We ran r2SCAN with a full core hole on an O atom (of a hydroxyl; neighbours Zn at 2.12 Å (which has 4 O), In at 2.17 Å (5 O), In at 2.21 Å (6 O); H at 0.986 Å; 0.99 Å from the defect) at interstitial H (charge +1; as a hydroxyl; nearest metals In at 2.5 Å, Zn at 2.6 Å, In at 2.6 Å, Zn at 2.7 Å and Ga at 2.9 Å) in a-InGaZnO₄ at a low density of 5.53 g/cm³ (remark: such values missed their lab check; a learned potential made the glass; includes a lasting rearrangement of the glass) and found that its O K-edge XAS onset shift vs. the same atom in the defect-free structure is 1.61 eV and its O K-edge XANES centroid shift (same atom, with defect minus without) is 1.03 eV.